Computed values

| Crystal | Space group | System | Method | Remark | Result |
|---|---|---|---|---|---|
| B2 NiMn | Pm-3m | - | r2SCAN | - | density of states within about 0.4 eV of the Fermi energy 0.491 states/eV per atom; spin polarization near EF -38.84 %; highest spin magnetic moment among all atomic sites 3.860 μ_B |
| In₂Cu₂Hf₂Se₅S | Pm, No. 6 | - | HSE06 | - | calculated band gap 0.93 eV |
| (101̄0) Sc₄RuCu₂Ga surface | R3̄m, No. 166 | film 3.9 angstroms in thickness | r2SCAN | - | mean nearest-neighbour distance 2.553 Å; geometric slab thickness excluding atomic radii 3.424 Å; shortest interatomic distance 2.358 Å |
| CdHgZn₂S₄ | P4̄2m, No. 111 | neutral vacancy on the Hg sublattice (V(Hg)), 32-atom supercell | DSH | doubtful: a hybrid seldom loses a moment, so this one has probably kept a false state from its start | calculated maximum bandgap in the neighbourhood of the Fermi energy 2.135 eV; calculated occupied-unoccupied gap 0.000 eV; net μ_spin per cell 0.000 μ_B; highest spin magnetic moment among all atomic sites 0.000 μ_B |
| MgAgPdZn | Pmmm | - | HSE06 | doubtful: it relaxed to a cell whose proportions differ from the given one's by over 8% | density of states within about 0.4 eV of the Fermi energy 0.287 states/eV per atom; excess enthalpy over a mechanical mixture of P4/mmm MgAg₂Zn and P4/mmm MgPd₂Zn 23.60 meV atom⁻¹ |
| HfRuSb | F-43m | neutral Sb-on-Ru antisite, 24-atom cell, from the pure elements | LDA | doubtful: it includes the strain energy of another functional's geometry | ΔEf 0.38 eV |
| Mg2NiCu | Fm-3m | - | PBEsol | - | calculated band gap 0.00 eV |
| (101̄0) BaLaTe₂ surface | R3̄m, No. 166 | film 8.0 angstroms in thickness | HSE06 | - | calculated band gap 0.00 eV |
| Hg7ZnSe3Te5 | Cm | - | PBEsol | - | calculated occupied-unoccupied gap 0.000 eV |
| stannite Cu₂CdSiTe₄ | - | vanadium replacing Cd, sublattice concentration 1/4 | DD-r2SCANH | doubtful: the run may have ended in a false, metastable or unconverged electronic or spin state | calculated maximum bandgap in the neighbourhood of the Fermi energy 0.364 eV; calculated occupied-unoccupied gap 0.000 eV |
| (100) PbSnO₃ surface | C2/m, No. 12 | film 6.3 angstroms in thickness | PBEsol | - | E_vac − E_CBM 4.16 eV |
| Zr₃Ta₂Ti₃Si₈ | Pm, No. 6 | neutral vacancy on the Zr sublattice (V(Zr)) (site 2 of 3), 32 atoms per supercell, pure elements as reference | PBEsol | - | ΔEf 3.46 eV |